Formula & Symmetry & System & Theory & Remark & Substitution energy [eV] \\
\hline
D022 Al3V & - & Pd_Al (site 1 of 2), 1 in every 27 substituted & WC & doubtful: it includes the strain energy of another functional's geometry & 0.13 \\
HfNbTi3C5 (hafnium niobium titanium carbide) & #107 & Y_Hf, 1 in every 5 substituted & DFT-r2SCAN & - & 2.52 \\
L12 AuCu3 & - & Ta_Cu, 1 in every 24 substituted & DFT-r2SCAN & - & 1.03 \\
HfB2 (hafnium boride) & #164 & Al_B, 1 in every 36 substituted & rev-vdW-DF2 & doubtful: it includes the strain energy of another functional's geometry & 3.76 \\
Ti5Mo3N4 (titanium molybdenum nitride) & #25 & W_Mo (site 1 of 3), 1 in every 6 substituted & PET-MAD-S 1.6 (machine-learned potential) & - & 0.37 \\
MgCuSb (magnesium copper antimonide) & #62 & Sn_Sb, 1 in every 16 substituted & r2SCAN+D3(BJ)-ATM+SOC & doubtful: it includes the strain energy of another functional's geometry & 0.43 \\
ramsdellite O2Ti & - & Ce_Ti, 1 in every 8 substituted & DFT (LDA) & doubtful: it includes the strain energy of another functional's geometry & 0.40 \\
Ta4Al3 intermetallic & #191 & Hf_Ta (8-fold site), 1 in every 16 substituted & MACE-MPA-0 (machine-learned potential) & - & 0.06 \\
Mn3Ge (manganese germanide) & #139 & Fe_Mn (site 1 of 2), 1 in every 24 substituted & DFT-r2SCAN & doubtful & 0.74 \\
L12 Ni3Si & - & Ir_Ni, 1 in every 24 substituted & OFR2 & doubtful: it includes the strain energy of another functional's geometry & 0.47 \\
Na3O3SV & #161 & Cl_S, 1 in every 4 substituted & DFT-HSE06 & doubtful: it includes the strain energy of another functional's geometry & -0.09 \\
wolframite-type MgWO4 & P2/c & Mn substituting for W, 1 in 4 & DFT-PBEsol & - & 4.99 \\
In4N3P & Pm & As substituting for N (site 2 of 3), 1 in 12 & DFT-r2SCAN & - & 0.32 \\
ordered Mg0.5Zn0.5O & #26 & N_O (next to 3 Mg and 1 Zn), 1 in every 16 substituted & MS-PBEl & doubtful: it includes the strain energy of another functional's geometry & 5.45 \\
NiCu2Sn4 intermetallic & #166 & Co_Cu, 1 in every 8 substituted & r2SCAN+rVV10 & doubtful: it includes the strain energy of another functional's geometry & -0.04 \\
B2Ir2LaN & #139 & P_N, 1 in every 5 substituted & BEEF-vdW & - & 1.78 \\